Computed values

crystal	system	theory	remark	distance from the Al solute to the nearest Si atom [Å]	distance from the Al solute to the nearest W atom [Å]	distance from the Al solute to the nearest Ta atom [Å]	net Bader charge of the Al solute [e]	Voronoi volume of the Al solute [Å^3]
Al occupying Si sites at the coincidence-lattice interface of tetragonal WSi2(110) against Ta-terminated TaN(0001) (WC structure)	most energetically favourable site, 1 impurity atom per 0.71 nm², cell matching 4:9, misorientation 0.2°, strain on TaN 3.1%/2.3%	DFT-r2SCAN	an idealized interface, with no sites tried inside the TaN	2.53	2.64	2.71	1.89	14.8